When Na2Cu3O4 [C2/m, no. 12] is calculated with r²SCAN+U, the magnetic moment is 0.00 Bohr magnetons per atom.

We ran r2SCAN meta-GGA on Y2ScNi3Si3 [P-6m2, no. 187] and found that its theoretical density is 5.30 g/cm^3, its E_coh per atom is 5.31 eV/atom and its Fermi-level density of states is 0.50 per eV per atom.

We ran r2SCAN meta-GGA on Sr3SnOSe4 [Immm] and found that its volume per atom is 25.9 Å³/atom.

We ran r2SCAN meta-GGA on HfFe4As2 [P42/mnm, no. 136] and found that its theoretical density is 9.42 g/cm^3, its E_coh per atom is 4.67 eV/atom and its Fermi-level density of states is 0.586 per eV per atom.

We ran r²SCAN+U on Cu3Ir4O12 [Im-3] (remark: the magnetic order is undecided) and found that its magnetic moment is 0.43 Bohr magnetons per atom.

We ran r2SCAN meta-GGA on Mg2Sb2O7 [P-1, no. 2] and found that its modulus of rigidity is 84 GPa and its Young's modulus is 212 GPa.

We ran r²SCAN+U on CoFe3V2O10 [P21/c, no. 14] and found that its volume per atom is 12.2 Å³/atom.

We ran HSE06 hybrid DFT on Ag2CuPS4 [I-4] and found that its calculated bandgap energy is 2.34 eV.

When Mn3IrCu3Te [C2/m] is calculated with r2SCAN meta-GGA, the magnetic moment is 0.00 Bohr magnetons per atom.

We ran r2SCAN meta-GGA on V12Cu12Si11 [C2/c, no. 15] (nonmagnetic calculation) and found that its calculated bandgap energy is 0.00 eV.

When Pb3Cu3(PO4)4 [C2/c, no. 15] is calculated with r²SCAN+rVV10, the theoretical density is 5.73 g/cm^3, the energy above the convex hull of competing phases is 1 meV/atom and the E_coh per atom is 5.04 eV/atom.

We ran r²SCAN+rVV10 on ScMg3TiSb4 [Pmn21] and found that its volume per atom is 25.0 Å³/atom.